Calculated properties

formula & space group & case & method & remark & result \\
\hline
PuGa6 & #125 & Al substituting for Ga (5-fold site), 1 in 24 & LDA & not the ground state & electronic DOS in a window of about ±0.4 eV centered on the Fermi energy 1.178 states/eV per atom; spin polarisation of the electronic states near the Fermi level 74.35 %; net spin magnetization integrated over the cell 21.64 μB; highest spin magnetic moment among all atomic sites 4.975 μB \\
NiAs-type TiS & - & - & r2SCAN+SOC & - & electronic DOS in a window of about ±0.4 eV centered on the Fermi energy 0.614 states/eV per atom \\